Computed values

MgSiAsP (I2_12_12_1)
functional: SCAN+rVV10
CBM effective mass: 0.34 m_0

ScYRb2Se3S (Pm)
functional: DFT-r2SCAN
remark: doubtful
CBM effective mass: 0.68 m_0

Zn3Mg3S2Te4 (P1)
functional: DFT-r2SCAN
CBM effective mass: 0.19 m_0

HfZr2Pb3O9 (P3m1)
functional: DFT (LDA)
CBM effective mass: 0.36 m_0

MoMgO4 (I4_1/amd)
functional: MS1
CBM effective mass: 1.58 m_0

LaRa2AsO6 (Fm-3m)
functional: DFT-r2SCAN
CBM effective mass: 0.59 m_0

AlPtHfLi (F-43m)
functional: DFT (LDA)
CBM effective mass: 1.74 m_0

Tl2PdCl6 (Fm-3m)
functional: BLYP
CBM effective mass: 0.81 m_0

ZnNa4Sb2 (R-3m)
functional: DFT-HSE06
CBM effective mass: 0.18 m_0

RhInNa2Cl6 (R3)
functional: DFT-r2SCAN
CBM effective mass: 0.81 m_0

InLiS2 (P-4m2)
functional: HSEsol
CBM effective mass: 0.24 m_0

ThAg2Na2S4 (C2/m)
functional: mTASK
CBM effective mass: 1.23 m_0